{"formula": "Cs3Pb3Bi", "sg": "P-1, No. 2", "xc": "DFT-r2SCAN", "calculated smallest valence-to-conduction band separation at the same k-point [eV]": 1.14}
{"formula": "NaBi(BO3)2", "sg": "R-3, No. 148", "xc": "DFT-r2SCAN", "separation ΔE between the top valence band and the next lower band at the hole band edge [eV]": 0.20, "smallest separation ΔE_min to the next band for near-edge hole states [eV]": 0.00, "absolute VBM offset between spin channels [eV]": 0.00}
{"formula": "Ca4Ni2RuC5", "sg": "C2/m, No. 12", "xc": "DFT-r2SCAN", "formation energy per atom [eV/atom]": -0.20}
{"formula": "ScMn6Ga4Ge2", "sg": "P6/mmm, No. 191", "xc": "DFT-r2SCAN", "magnetic moment per atom [Bohr magnetons per atom]": 0.00}
{"formula": "CsAu3S2", "sg": "R-3m, No. 166", "xc": "a fit to the RPA's screening (on r2SCAN's bands)", "screening wavenumber [Å⁻¹]": 1.16}
{"formula": "TlCu2VO4", "sg": "P-42_1c, No. 114", "xc": "DFT-r2SCAN", "formation energy per atom [eV/atom]": -1.48}
{"formula": "FeNiB2", "sg": "I4_1md, No. 109", "xc": "DFT-r2SCAN", "magnetic moment per atom [Bohr magnetons per atom]": 0.00}
{"formula": "KSrRh4As4", "sg": "P4/mmm, No. 123", "xc": "DFT-r2SCAN", "formation energy per atom [eV/atom]": -0.79}